Simulation summary

[r²SCAN] CsTlMgSnO4 in R3c: density = 5.96 g/cm³, energy above competing phases = 92 meV/atom, cohesive energy = 4.19 eV/atom
[r²SCAN] MgZnGaSbN4 in Pc: density = 5.53 g/cm³, energy above competing phases = 38 meV/atom, cohesive energy = 3.81 eV/atom
[r²SCAN] ordered Mg0.5Zn0.5SiO3 in R3: density = 4.53 g/cm³, energy above competing phases = 108 meV/atom, cohesive energy = 5.63 eV/atom
[r²SCAN+rVV10] Sr3Zr2NbN6 in C2/m: density = 6.17 g/cm³, energy above competing phases = 52 meV/atom, cohesive energy = 5.95 eV/atom, states at Fermi level = 0.16 per eV per atom
[r²SCAN] Sr2ThSi4O12 in P4/nbm: density = 4.51 g/cm³, cohesive energy = 6.59 eV/atom
[r²SCAN] Zn9B2N8 in P213: density = 5.97 g/cm³, cohesive energy = 3.48 eV/atom
[r²SCAN] intermetallic Co7Ir3 in Amm2: density = 13.59 g/cm³, energy above competing phases = 53 meV/atom, cohesive energy = 5.39 eV/atom, states at Fermi level = 0.92 per eV per atom
[r²SCAN+U] Rb2CoSi3O9 in P-1: density = 3.93 g/cm³
[r²SCAN+U+rVV10] chromium ruthenium chloride (CrRuCl6) in R3: density = 3.43 g/cm³, energy above competing phases = 10 meV/atom
[r²SCAN] RbSc9Zr4O2 in P-6m2: density = 4.18 g/cm³, energy above competing phases = 109 meV/atom, cohesive energy = 4.79 eV/atom, states at Fermi level = 0.64 per eV per atom
[r²SCAN] KSnO(AsO4) in Pna21: density = 4.18 g/cm³, energy above competing phases = -14 meV/atom, cohesive energy = 4.43 eV/atom
[r²SCAN] intermetallic LiSc4Al3 in P4/mmm: density = 2.85 g/cm³, energy above competing phases = 34 meV/atom, cohesive energy = 3.90 eV/atom, states at Fermi level = 0.60 per eV per atom